Computed values

Q: What does r2SCAN ΔSCF give for an Al atom (bonded to 3 O at 1.85 to 1.90 Å and 1 Ta at 2.71 Å; 2.4 Å into the amorphous Al2O3 from the electrode's outer plane) in a stack of amorphous Al2O3 between TaN(001) electrodes (remark: atoms' shifts narrowly missed their lab check; one small model of the interface; the stack has a lower, rebuilt form; the oxide's binding energies are probably too high)?
A: The Al 2p CEBE (zero at E_F, scale calibrated to one measured line) is 74.72 eV.

Task: estimate the r2SCAN ΔSCF on HSE06 geometries result for an added Al atom (bonded to 4 O at 1.74 to 1.85 Å; 1.3 Å into the orthorhombic Hf0.5Zr0.5O2 from the interface) at an O vacancy with 2 Al in place of Hf and Zr beside it (charge 0; 1.1 Å into the orthorhombic Hf0.5Zr0.5O2 from the interface) in a stack of o-phase Hf0.5Zr0.5O2(100) on an amorphous SiO2 layer (remark: atoms' shifts narrowly missed their lab check; one small model of the interface; the alloy is an ordered stand-in).
Answer: core-level Al 2p binding energy (from the valence band maximum of orthorhombic Hf0.5Zr0.5O2, calibrated to one measured line) 72.07 eV

Task: estimate the r2SCAN ΔSCF result for an Al atom (bonded to 4 O at 1.75 to 1.82 Å; 3.1 Å into the amorphous Al2O3 from the electrode's outer plane) in a stack of amorphous Al2O3 between Mo(110) electrodes (remark: atoms' shifts narrowly missed their lab check; one small model of the interface; the stack has a lower, rebuilt form; the oxide's binding energies are probably too high).
Answer: Al 2p CEBE (zero at E_F, scale calibrated to one measured line) 75.32 eV

Q: What does LAK ΔSCF on r2SCAN geometries give for an added Al atom (bonded to 6 O at 1.89 to 2.11 Å; 2.1 Å into the amorphous Al2O3 from the electrode's outer plane) at Al on N's site (2.1 Å into the amorphous Al2O3 from the electrode's outer plane) in a stack of amorphous Al2O3 capacitor with TiN(001) electrodes and 5.2 excess O atoms per nm² (remark: atoms' shifts narrowly missed their lab check; one small model of the interface; the stack has a lower, rebuilt form; includes a wider rearrangement of the stack; atoms move off their sites; the oxide's binding energies are probably too high)?
A: The Al 2p CEBE (zero at E_F, scale calibrated to one measured line) is 75.68 eV.